Calculated properties

TASK gives the (010) surface of monoclinic ordered NaCl0.8Br0.2 (space group C2/m, no. 12) (8.0-Å-thick slab) an ionization potential of 6.54 eV.

r2SCAN+rVV10 gives the (110) surface of monoclinic Ba2O8Zr3 (space group C2/m, no. 12) (11.5-Å-thick slab) an ionization potential of 5.25 eV.